First-principles data

Calculations on chlorine on the carbon site complexed with scandium on the silicon site in 4H-SiC in P63mc with HSE (remark: shallow levels aren't counted) yield a highest stable charge state of 2 e and a lowest stable charge state of -2 e. With HSE, we obtain for S on O's site next to Zr on Hf's site in monoclinic HfO2 in P21/c (remark: S_O–Zr_Hf(+6) has rearranged away from the named sites; S_O–Zr_Hf(+6) may not be converged; shallow levels aren't counted) a highest stable charge state of 6 e. With HSE, we obtain for scandium on the gallium site complexed with fluorine at an interstitial site in α-GaN (remark: Sc_Ga–F_i(+1) can rearrange into a lower defect; Sc_Ga–F_i can rearrange into a lower defect; the host may rearrange around Sc_Ga–F_i(+1); shallow levels aren't counted) a highest stable charge state of 1 e. Calculations on germanium on the silicon site in alpha-quartz SiO2 in P3221 with HSE (remark: shallow levels aren't counted) yield a highest stable charge state of 0 e and a lowest stable charge state of -1 e. Calculations on Sc on Zr's site in monoclinic ZrO2 in P21/c with HSE (remark: the host may rearrange around Sc_Zr(+1); shallow levels aren't counted) yield a highest stable charge state of 1 e.